Task: estimate the DFT-PBEsol result for Al₃CuNi₂ [No. 123] (remark: without LO-TO splitting).
Answer: highest zone-center phonon 363 cm-1

Q: What does DFT-r2SCAN give for the (11-20) face of Bi₂SrO₆ [No. 162] (5.6 Å film)?
A: The ionization potential is 7.43 eV.

Q: What does DFT-r2SCAN give for Zr₂TiHfSe₂Te₆ [No. 1] (remark: doubtful: it includes the strain energy of another functional's geometry)?
A: The energy of mixing from HfZrSeTe3 and TiZrSeTe3 in the Cm structure is 2.897 meV/atom.

Task: estimate the DFT-HSE06 result for the (001) surface of YbB12 [Fm-3m] (7.5 Å film) (remark: doubtful).
Answer: work function 4.97 eV
In the lab, YbB12 (phase not stated) shows a work function of 4.2 eV (compact sample, effective value at 1900 K, thermionic emission).

Task: estimate the HISS result for the (100) surface of RbLiZnO2 [I-4m2] (5.2 Å film).
Answer: calculated smallest direct gap 2.888 eV

Q: What does r2SCAN-L give for a selenium substitutional on tellurium (site 1 of 2) in Pd₁₃Te₃ [No. 227] (1 in 6) (remark: doubtful: it includes the strain energy of another functional's geometry)?
A: The substitution energy is 0.36 eV.

Q: What does DFT-r2SCAN give for a neutral As vacancy (site 1 of 3) in Ta2Nb4As3P3 [Imm2] (48-atom cell, from the pure elements)?
A: The formation energy is 4.10 eV.

Q: What does DFT-r2SCAN give for a copper substitutional on cobalt in AlFeCo₂ [No. 225] (1 in 16)?
A: The density of states within about 0.4 eV of the Fermi level is 0.276 states/eV per atom, the spin polarisation near the Fermi level is 23.72 %, the net spin moment of the cell is 42 μB and the largest spin moment on one atom is 3.008 μB.

Q: What does DFT-r2SCAN give for a germanium substitutional on silicon (site 1 of 2) in NiBa₂Si₃ [No. 189] (1 in 18)?
A: The density of states within about 0.4 eV of the Fermi level is 0.344 states/eV per atom.

Task: estimate the DFT (LDA) result for Sc6MnBi2 [P-62m] (remark: doubtful: it includes the strain energy of another functional's geometry).
Answer: formation energy -0.46 eV/atom

Task: estimate the DFT-r2SCAN result for a boron substitutional on zinc (site 1 of 2) in black zinc diphosphide (1 in 8).
Answer: calculated gap between filled and empty levels 0.000 eV

Task: estimate the TM result for Pt₃S₂Se₂Te₂ [No. 12].
Answer: density of states within about 0.4 eV of the Fermi level 0.262 states/eV per atom

Q: What does PET-OMat-S (machine-learned potential) give for BaSr2Ga2Si2 [Immm]?
A: The formation energy is -0.46 eV/atom.

Q: What does DFT-HSE06 give for the (11-20) face of Zn₂Cd₃SeTe₄ [No. 160] (4.4 Å film)?
A: The calculated smallest direct gap is 2.856 eV.

Task: estimate the DFT-HSE06 result for the (11-20) face of Ag₂KRbTe₂ [No. 164] (7.1 Å film).
Answer: calculated band gap 2.25 eV

Task: estimate the DFT-r2SCAN result for PdPt₄Co [No. 123].
Answer: magnetic moment 0.64 μB/atom